Calculated properties

Formula	Space group	Method	Lowest optical phonon at the zone centre (negative if imaginary) [cm⁻¹]	Mean electronic relative permittivity
orthorhombic TaSbO5	Pmmm, orthorhombic	DFT (PBEsol)	-110.9	5.005